Calculated properties

compound	symmetry	functional	result
LaPdAl4Ge2	R-3m	r²SCAN	stiffness coefficient c11 167 GPa; stiffness coefficient c12 53.5 GPa; stiffness coefficient c13 47.6 GPa; stiffness coefficient c33 164 GPa; stiffness coefficient c44 45.4 GPa; stiffness coefficient c14 13.1 GPa
Zr2TiNiPd3As4	Pm	r²SCAN	volume per atom 17.3 Å³/atom